Simulation summary

Co3Pt (P-6m2); PET-OMat-S (machine-learned potential); mean atomic volume 12.4 Å^3/atom
Fe5PdNi6 (Cmmm), -1.5% uniaxial strain along [100]; GGA-PBEsol; net magnetic moment μ 1.45 Bohr magnetons per atom
ZrPdAgTl (F-43m); SevenNet-0 (machine-learned potential) (remark: without LO-TO splitting); highest Γ-point phonon frequency 130 cm⁻¹
SiCl4 (I-43m), at 1 gigapascals; r2SCAN+rVV10; energy at which optical absorption first reaches 10 per micrometre 6.836 eV; reflectivity at 589 nm 6.860 %; real refractive index (589 nm) 1.710; imaginary refractive index (589 nm) 0.000; real refractive index (193 nm) 2.129; imaginary refractive index (193 nm) 0.004
V2MoTe6 (P-1); r²SCAN (remark: doubtful: it includes the strain energy of another functional's geometry); formation enthalpy -0.34 eV per atom
Cd5MgSTe5 (Pmm2); GGA-PBEsol; hole effective mass m_h* harmonically averaged over directions 0.205 m_0; median of the optical transition energies 4.383 eV
TaRh2 (I4_1/amd); r²SCAN; formation enthalpy -0.62 eV per atom
Au4B4TeSSe6 (P1); PET-OMAD-S (machine-learned potential); bulk modulus K 61 GPa
SrAu3Al2 (P6/mmm); SevenNet-0 (machine-learned potential) (remark: without LO-TO splitting); highest Γ-point phonon frequency 267 cm⁻¹
CaAu2Al (P6_3/mmc); r²SCAN; density of states within about 0.2 eV of the Fermi energy 0.333 states/eV per atom
Pt7Ge3Si (P-6m2); HSE; theoretical band gap 0.00 eV
FeIrZn4 (C2/m); r²SCAN; density of states within about 0.4 eV of the Fermi energy 0.317 states/eV per atom; Voigt–Reuss–Hill shear modulus 63.23 GPa; modulus of elasticity (Hill average) 166.9 GPa; highest zone-center phonon frequency of the computed cell 250.3 cm⁻¹; largest atomic spin magnetic moment 2.971 μB; Hill-averaged Poisson ratio 0.320
Y3O2 (R-3m), on the lattice of Y3N2; r²SCAN; elastic constant C44 41.18 GPa; Hill-averaged Poisson ratio 0.260; polycrystalline longitudinal sound velocity 5.167 km s⁻¹; aggregate shear-wave velocity V_S 2.941 km s⁻¹; Debye temperature from elastic wave velocities 367.9 K
rock-salt YN, ε_[001] = +0.75%, uniaxial; GW (G0W0@HSE06); theoretical band gap 1.14 eV [experiment: unstrained YN (Fm-3m): band gap = 1.5 eV]
KCdCrBr6 (P312), (0001) in-plane biaxial strain of +1%; r²SCAN; net magnetic moment μ 0.33 Bohr magnetons per atom
Fe5Cu2Ni (R-3m), keeping the Ru5Cu2Ni lattice; GGA-PBEsol; net magnetic moment μ 1.79 Bohr magnetons per atom
WAl8 (I4/mmm); GGA-PBEsol; mean atomic volume 15.7 Å^3/atom
CH4 (I-43m), at 1.5 gigapascals; HSE06+D3 (remark: doubtful: two programs disagree under rVV10); lattice constant a 4.241 Å; volume change -18.79 %
BeZnSiGeAs4 (P1); PBEsol+D3(BJ) (remark: doubtful: it includes the strain energy of another functional's geometry); relative energy vs. I-4 ordering -2.463 meV atom⁻¹
V6CrGe (R-3); r²SCAN; density of states within about 0.4 eV of the Fermi energy 0.886 states/eV per atom
Rb2PdH6 (Fm-3m); WC; bulk modulus K 14 GPa
TiTaNiCu2 (P4/nmm), (110) in-plane biaxial strain of -3.6%; DFT-LDA; density of states within about 0.2 eV of the Fermi energy 0.565 states/eV per atom
Fe3Ni (Immm); revTPSS; density of states within about 0.2 eV of the Fermi energy 0.922 states/eV per atom; average v_F 2.835 10⁵ m/s; degree of spin polarisation around E_F -61.12 %; largest atomic spin magnetic moment 2.624 μB
Sr3TiFe2O9 (P4/mmm), ε_[110] = +1.6%, uniaxial; r²SCAN; mean atomic volume 11.6 Å^3/atom